Simulation summary

Q: What does DFT-r2SCAN give for Mn at the Σ7 (321)[-111] symmetric tilt grain boundary in fcc Rh (one solute atom per 0.81 nm²) (remark: not checked against measurements; the host has moments that may be an artifact)?
A: The free-surface segregation energy, ΔE_seg^FS, relative to substitutional solute in bulk Rh, for the lowest-energy site on either fracture surface (negative = segregation favored) is -0.57 eV.